Crystal, Space group, Method, Remark, Highest zone-center phonon frequency [cm⁻¹]
tetratantalum hafnium pentacarbide, "C2/m, No. 12", PET-MAD-S 1.6 (machine-learned potential), without LO-TO splitting, 631
FeCoNi₂, "P4mm, No. 99", PET-OMat-S (machine-learned potential), without LO-TO splitting, 279